Computed values

Crystal  Symmetry  Theory  Volume [Å³ per atom]
ordered LiZnAs0.5P0.5  P-4m2  PET-OMat-S (machine-learned potential)  17
Ag3Au  R-3m  DFT-PBE  18
La3Rh3Sn2Sb  Amm2  DFT-PBE  24
In2Ba4S5Te2  P4/mbm  DFT-PBE  31
ordered CdHg2SnTe3.5S0.5  I4/mmm  DFT-PBE  29
ZnHg2SeTe2  Imm2  DFT-PBEsol  30
Zn2CdS3  Cmc21  SevenNet-0 (machine-learned potential)  22
ordered Zr1.5Ti0.5N  Amm2  MACE-MPA-0 (machine-learned potential)  15